HISS predicts that an O vacancy near the interface of amorphous HfO2 on amorphous SiO2 (1.5 Å into the amorphous SiO2 from interface 1) (remark: one site in one model; shallow levels aren't counted) has a stable charge with the Fermi level at the VBM of amorphous HfO2 of 2 e and a stable charge with the Fermi level at the CBM of amorphous HfO2 of 0.00 e.

LAK on r2SCAN geometries predicts that F-43m BAs with [C_As] = 2.3×10²¹ cm⁻³ (6.25% of As sites) (non-SOC calculation, ordered array of neutral impurities, host at its undoped r2SCAN lattice constants) (remark: not checked against measurements) has a dopant scattering potential for holes (rms matrix element times cell volume, between states 0.93 Å⁻¹ apart and 0.52 eV from the band edge) of 24 eV Å³.

PBEsol on r2SCAN+rVV10 geometries gives a freestanding (101)-oriented ZrO$_{2}$ thin film 8 cation layers thick, cut from the ferroelectric orthorhombic Pca2_1 phase (c-axis polarization, 37 Å² cell, 4 H$_{2}$O added to each surface, 1 H⁺ relocated from the positively poled to the negatively poled surface) (remark: not checked against measurements; some molecules are loosely bound and turn easily; sensitive to the arrangement of H) a vacuum level at the polarization's positive face minus that at its negative face of 1.09 eV.

PBEsol gives Cl diffusing along the Σ11 (113)[1-10] STGB of fcc Rh (remark: the same calculation in r2SCAN missed its lab check) an energy of the substitutional Cl above the most stable state of Cl there of 0.00 eV, an energy of the pair of substitutional Cl and a vacancy on Rh sites above the most stable state of Cl there of 0.76 eV and an energy of the Cl interstitial or interstitialcy above the most stable state of Cl there of 1.59 eV.

a collision-limit estimate on PBE0-D3(BJ) predicts that the gas-phase reaction W(CO)5(NH3) → W(CO)5 + NH3 (remark: not checked against measurements) has a log10 of an upper bound on the high-pressure rate constant in s⁻¹ (200 °C) of 1.8, a log10 of an upper bound on the high-pressure rate constant in s⁻¹ (300 °C) of 4.5 and a log10 of an upper bound on the high-pressure rate constant in s⁻¹ (400 °C) of 6.3.

HSE06 on r2SCAN geometries gives a Ga atom (bonded to 4 O; 2.63 Å from the defect) at interstitial H (charge +1; as a hydroxyl; nearest metals Ga at 2.4 Å, Ga at 2.6 Å, Ga at 2.7 Å, In at 2.8 Å and In at 2.9 Å) in indium gallium oxide (amorphous, 1 In per 5 Ga) (remark: such values missed their lab check; a learned potential made the glass) a quadrupole coupling C_Q of ⁷¹Ga of 12.8 MHz.

HSE06 ΔSCF on r2SCAN+rVV10 geometries predicts that an O atom (in a molecule with no bond to the surface; bonded to C and Si; one of 4 alike) of intact adsorbed Si(OEt)4 on hydroxylated α-Al2O3(0001), with 15.3 bridging OH per nm² (coverage 0.73 per nm²) (remark: its lab check passed, but had no case like this) has a core-level O 1s binding energy (from the vacuum level of the adsorbate-free surface, calibrated to one measured line) of 537.00 eV and a core-level O 1s binding-energy shift (relative to the substrate's own line) of 2.85 eV.

HSE06 predicts that titanium in an interstitial position in zinc-blende ZnS [F-43m] (remark: a lower state may be missing; less sure for a partly filled d or f shell; the host's gap may be too narrow; this method missed its lab check) has a transition level above valence band (+3/+2) of 0.49 eV, a transition level below conduction band (+3/+2) of 2.89 eV, a transition level above valence band (+2/+1) of 1.96 eV and a transition level below conduction band (+2/+1) of 1.41 eV.

DD-r2SCAN predicts that an aluminum-vacancy complex in C [Fd-3m] (overall spin moment 2 μB when the defect charge is -1, 1 μB when it is -2) (remark: such values missed their lab check) has a vertical emission energy if radiative (electron capture at charge -1) of 2.51 eV, a vertical photoionization energy (electron release from charge -2) of 2.72 eV, a vertical emission energy if radiative (hole capture at charge -2) of 2.87 eV and a vertical photoionization energy (hole release from charge -1) of 3.07 eV.

r2SCAN predicts that the complex formed by a vacancy on the yttrium sublattice and a substitutional germanium impurity at the yttrium site in cubic Y$_{2}$O$_{3}$ (charge state -2, on the Y site with 6 O neighbors at 2.28 Å and the Y site with 6 O neighbors at 2.25–2.33 Å) (remark: such values missed their lab check) has an initial-state O 1s binding-energy shift from the perfect crystal (one atom 1.5 Å from the defect's centre) of 0.20 eV, an initial-state O 1s binding-energy shift from the perfect crystal (one atom 1.6 Å from the defect's centre) of 0.10 eV, an initial-state O 1s binding-energy shift from the perfect crystal (one atom 2.8 Å from the defect's centre) of 0.45 eV, an initial-state O 1s binding-energy shift from the perfect crystal (one atom 3.0 Å from the defect's centre) of -1.05 eV, an initial-state O 1s binding-energy shift from the perfect crystal (one atom 3.1 Å from the defect's centre) of -1.23 eV and an initial-state O 1s binding-energy shift from the perfect crystal (one atom 3.4 Å from the defect's centre) of -0.96 eV.

LAK on r2SCAN geometries gives an H atom (neighbours Zn at 1.64 Å (which has 3 O), Zn at 1.78 Å (4 O); nearest O at 2.44 and 2.52 Å) at an O vacancy with one H 2.1 Å away (charge -1; as H on metal; the missing O was bonded to 2 Ga and 1 Zn; the metals nearest to the vacant site are Ga at 1.4 Å, Ga at 1.4 Å, Zn at 2.1 Å, In at 3.1 Å and Zn at 3.1 Å) in amorphous phase of In-Ga-Zn-O with 1:1:2 cation stoichiometry (remark: such values missed their lab check, which had only other elements; a learned potential made the glass; metals trap two of the electrons, and in HSE06 such forms are almost never as stable as charge +1; the sign means little, as η is near 1) a quadrupole coupling C_Q of ²H of 0.041 MHz and a field-gradient asymmetry η of 0.90.

HSE06 gives B on Al's site next to Hf on Al's site in wurtzite AlN [P63mc] (charge 0, spin 1/2, about C1 symmetry, nucleus: B with 4 N at 1.58 to 1.71 Å, part of the defect, 3.16 Å from the atom with the most spin) a quadrupole coupling eQVzz/h of ¹¹B of -0.61 MHz, a field-gradient asymmetry η of 0.88, a net spin on the atom (in its Voronoi cell) of 0.030 electrons, a net s spin on the atom (in its PAW sphere) of 0.011 electrons and a net p spin on the atom (in its PAW sphere) of 0.018 electrons.

r2SCAN gives one additional Ar atom incorporated in an amorphous Ta$_{2}$N matrix (in one cell, at the highest saddle of the easiest endless path, with nearby atoms Ta 2.42, Ta 2.44, Ta 2.51, N 2.58, N 2.59, N 2.61, Ta 2.72, Ta 3.01, Ta 3.01 Å away) (remark: a learned potential made the glass) a Bader charge of Ar of -0.29 e, a rough partial volume of Ar of 25.4 Å³ and a largest displacement of a host atom (one of Ta) of 0.65 Å.

r2SCAN gives interstitial O at the interfaces of SiO$_{2}$ with both polar surfaces of 4H-SiC (2.0 Å into the amorphous SiO2 from interface 2, the C face, (000-1), of 4H-SiC against SiO2, bonded to 1 O + 1 Si at charge 0, bonded to 2 Si at charge -2, Fermi level at the VBM of 4H-SiC, against O2 molecules) (remark: one site in one model; its rebonding leaves an atom further out short of a bond; not converged with the cell's size; its depth differs with its charge; not checked against measurements) a formation energy (charge -2) of 3.62 eV.

PBEsol on rescaled r2SCAN geometries gives a free-standing (100) slab, 0.73 nm thick, of PtAl [P2$_{1}$3] (thickness: 6 atomic layers, both terminations: Al/Pt, cut 0.92 Å above the next Al/Pt layer, top-face adsorbate: O (ordered, 4.2 atoms/nm²), T: 300 K, current: in-plane <100> axis of higher conductance) (remark: not checked against measurements) a ballistic conductance per width (Fermi level shifted by -0.2 eV) of 3.10 G₀/nm, a ballistic conductance per width (Fermi level shifted by -0.1 eV) of 3.07 G₀/nm, a ballistic conductance per width (Fermi level shifted by +0.1 eV) of 2.58 G₀/nm and a ballistic conductance per width (Fermi level shifted by +0.2 eV) of 1.85 G₀/nm.

r2SCAN on PBEsol geometries gives amorphous Mo$_{45}$Si$_{30}$N$_{25}$ (a-Mo$_{45}$Si$_{30}$N$_{25}$) (quenched from the melt) (remark: a learned potential made the glass) a rough share of the projected density of states at the Fermi level (on Mo) of 91 %, a rough share of the projected density of states at the Fermi level (on Si) of 4 % and a rough share of the projected density of states at the Fermi level (on N) of 5 %.

r2SCAN gives a Zn atom (bonded to 3 O; 3.54 Å from the defect) at an O vacancy (charge 0; the missing O was bonded to 2 In and 2 Zn; nearest metals Zn at 1.5 Å, In at 1.9 Å, In at 2.3 Å, Zn at 2.3 Å and Zn at 3.5 Å) in amorphous phase of In-Ga-Zn-O with 3:1:1 cation stoichiometry (remark: such values missed their lab check; a learned potential made the glass; it may ionize in a larger cell) a quadrupole coupling C_Q of ⁶⁷Zn of 48.4 MHz and a field-gradient asymmetry η of 0.38.

DD-PBE0 on HSE06 geometries gives Cu on B's site in BN [F-43m] (charge 0, spin 1, about C2v symmetry, nucleus: B with 4 N at 1.54 to 1.57 Å, 2.59 Å from the atom with the most spin, mean of 2 alike) an isotropic ¹¹B hyperfine coupling a of -4.32 MHz, an axial ¹¹B hyperfine coupling b (A∥ = a + 2b) of 1.13 MHz, a quadrupole coupling eQVzz/h of ¹¹B of -0.19 MHz and a net spin on the atom (in its Voronoi cell) of 0.001 electrons.

optB88-vdW//rev-vdW-DF2 gives the reaction Si2Cl6* → 2 SiCl3* on Ni/Si-terminated NiSi(010) (axes b < a < c) (remark: the same calculation in rev-vdW-DF2 missed its lab check; a lower path, on which other bonds change too, may exist; DFT didn't follow the whole path) an activation barrier from the adsorbed reactant of 0.35 eV and an energy of the transition state relative to the gas-phase reactant of -0.36 eV.

LDA predicts that an anatase cell of 12 TiO$_{2}$ units with 4 Zn and 8 Ta occupying Ti positions (most stable of the configurations tested, unstressed P-1 structure, axes as in ideal anatase with a ≤ b, single-domain constant-strain values at 0 K) (remark: the same calculation in r2SCAN+rVV10 missed its lab check) has a permittivity between fields of ±1 MV/cm (along b) of 24.2, a polarization induced by 1 MV/cm (along b) of 2.06 μC/cm² and an energy density stored at 1 MV/cm (along b) of 1.03 J/cm³.

r2SCAN gives H_i near the a-Y$_{2}$O$_{3}$/a-SiO$_{2}$ interface (host a-SiO$_{2}$, depth from interface 1: 1.3 Å, bonded neighbors: 1 O at q = +1, 1 Si at q = -1) (remark: one site in one model; includes a wider rearrangement of the stack; not converged with the cell's size; the same calculation in HSE06 missed its lab check) a transition level above valence band of amorphous Y2O3 (+1/-1) of 2.37 eV.

r2SCAN+rVV10 predicts that the reaction Hf-N + H2 → Hf-H + H-N of one molecule with one Hf-N bond in Hf$_{2}$Si$_{2}$O$_{5}$N$_{2}$ (amorphous) (TS structure, single representative site, starting from Hf-N length 2.41 Å, attacked Hf coordination 5 O + 3 N, leaving N coordination 2 Si + 2 Hf, angles at N of 90, 97 and 129 deg to the bond) (remark: a learned potential made the glass; other bonds change too; the attacked bond doesn't fully break; the product is barely a minimum) has a Bader charge of the attacked Hf of 2.53 e, a Bader charge of the leaving N of -2.04 e, a Bader charge of the molecule's attacking H of -0.41 e and a Bader charge of the transferred H of 0.30 e.

r2SCAN gives the 17 O atoms (those within 4 Å of the defect) at an O vacancy with one H 2.6 Å away (charge -1; as H on metal; the missing O was bonded to 2 In and 1 Ga; the metals nearest to the vacant site are Ga at 1.6 Å, In at 1.9 Å, In at 2.0 Å, Ga at 3.6 Å and In at 3.7 Å) in indium gallium oxide (amorphous, 1 In per 1 Ga) (remark: not checked against measurements; a learned potential made the glass; metals trap two of the electrons, and in HSE06 such forms are almost never as stable as charge +1; without the cell's charged background, about 0.2 eV higher per unit of positive charge) a mean initial-state O 1s binding-energy shift (relative to the same atoms without the defect) of -0.12 eV.

ωB97X-D3(BJ) gives the post-reaction complex for the gas-phase ligand metathesis RhCl(PF3)2 + SiH(CH3)3 → RhH(PF3)2 + SiCl(CH3)3 (total electron spin 0) a Si-Cl distance (bond that the reaction forms) of 2.13 Å and a Si-Cl Mayer bond order (bond that the reaction forms) of 0.86.